DFT results

- reconstructed amorphous SiO2 with OH, recoil ejection of Si from the surface, kick along the outward normal to the Si atom and not to its ligands, which has 4 Si-O bonds to the surface or its ligands and lies 2.57 Å below the highest atom, 1.45 nm² cell at 0 K: r2SCAN molecular dynamics (remark: not checked against measurements; a learned potential made the glass) outward translational energy of desorbed Si(OH) (estimated, 29.8 eV recoil) 3.68 eV